compound	space group	functional	result
Ba2La2Mn4O11	Cmmm, orthorhombic	r2SCAN+U	rms displacement along one axis at 298 K (Ba) 0.078 Å; rms displacement along one axis at 298 K (La) 0.067 Å; rms displacement along one axis at 298 K (Mn) 0.060 Å; rms displacement along one axis at 298 K (O) 0.086 Å
Ag3GeF7	Cm	r2SCAN meta-GGA	volume 14 Å³ per atom